Calculated properties

Task: estimate the r2SCAN+rVV10+SOC result for Ta8Co2AlGa [P422, tetragonal].
Answer: density of states within about 0.4 eV of the Fermi energy 0.758 states/eV per atom

Q: What does GFN1-xTB (tight binding) give for Sn2Si6C7Ge [R3m, rhombohedral]?
A: The density of states within about 0.4 eV of the Fermi energy is 0.066 states/eV per atom.

Q: What does MS-PBEl give for Sn3Hg3S2Te4 [Pm]?
A: The density of states within about 0.4 eV of the Fermi energy is 0.290 states/eV per atom.

Task: estimate the LDA result for CrAl3 [I4/mmm, tetragonal].
Answer: density of states within about 0.4 eV of the Fermi energy 0.490 states/eV per atom and largest on-site spin moment 1.486 μB

Task: estimate the PBEsol result for TiWNi2Si2 [P21/m] (at 7.5 GPa).
Answer: density of states within about 0.4 eV of the Fermi energy 0.605 states/eV per atom

Task: estimate the rev-vdW-DF2 result for W2Sn3S2Se8 [P3m1].
Answer: density of states within about 0.4 eV of the Fermi energy 0.314 states/eV per atom

Q: What does optB88-vdW give for TiHfZrTaSe8 [Cm]?
A: The density of states within about 0.4 eV of the Fermi energy is 0.385 states/eV per atom.

Q: What does PBEsol give for Zr2PtNiSi4 [Cmc2_1, orthorhombic] (Cmc21 order with 100% unlike pairs)?
A: The density of states within about 0.4 eV of the Fermi energy is 0.501 states/eV per atom and the ΔE relative to the Pm configuration is -7.424 meV atom⁻¹.

Q: What does r2SCAN+D3(BJ) give for C12H8Br2AuN4 [P-1, triclinic] (remark: doubtful: a missing or small moment may come from starting with too little spin, or none)?
A: The density of states within about 0.4 eV of the Fermi energy is 0.104 states/eV per atom.

Q: What does rev-vdW-DF2 give for ZrScZn4 [P6_3mc, hexagonal] (on the lattice of ScAgZn4)?
A: The density of states within about 0.4 eV of the Fermi energy is 0.953 states/eV per atom.

Task: estimate the AM05 result for Mn3Cu2IrSi6 [C2/m].
Answer: density of states within about 0.4 eV of the Fermi energy 0.531 states/eV per atom

Q: What does PBEsol give for HfW4Si3C8 [P3m1, trigonal] (-1.5% biaxial strain in the (0001) plane)?
A: The density of states within about 0.4 eV of the Fermi energy is 0.423 states/eV per atom, the strain energy E_s is 6.975 meV atom⁻¹ and the mean in-plane normal stress in the tension-positive convention is -6.325 GPa.

Task: estimate the PBEsol result for Ni5AgCu4Al2 [Cm, monoclinic].
Answer: density of states within about 0.4 eV of the Fermi energy 0.528 states/eV per atom

Task: estimate the PBEsol result for Sr2Fe3O5 [Cmmm, orthorhombic] (spins alternating (100) planes).
Answer: density of states within about 0.4 eV of the Fermi energy 0.656 states/eV per atom, largest on-site spin moment 2.842 μB and total energy with respect to the ferromagnetically initialised solution 30.95 meV per Fe atom

Q: What does r2SCAN-L give for TiWS3Se [P3m1] (on the lattice of NbWS3Se)?
A: The density of states within about 0.4 eV of the Fermi energy is 0.284 states/eV per atom.

Q: What does OFR2 give for Pb3In2Zn2P4 [P-3m1, trigonal]?
A: The density of states within about 0.4 eV of the Fermi energy is 0.279 states/eV per atom.